Calculated properties

Within r²SCAN+rVV10, lizardite-2H1 (Mg3Si2O9H4) is found to have a mean onsite force constant of the magnesium atoms of 207 N/m, a mean onsite force constant of the hydrogen atoms of 289 N/m, a mean onsite force constant of the silicon atoms of 738 N/m and a mean onsite force constant of the oxygen atoms of 383 N/m. Ag3SF (R3) was studied in HSE06+SOC, where its Seebeck coefficient along a at zero doping and T = 900 K equals -530 μV K⁻¹ and its intrinsic Seebeck coefficient along the c axis at 900 K equals -357 μV K⁻¹.